DFT results

With r²SCAN+rVV10, we obtain for TaCl5 adsorbed on chlorinated monoclinic HfO2(-111), with 2.3 terminal Cl and 6.9 bridging Cl per nm² (coverage 0.76 per nm², intact) a shortest Ta-Cl bond length between adsorbate and surface of 2.77 Å and a largest Ta-Cl bond length change, adsorbed minus free molecule of 0.076 Å.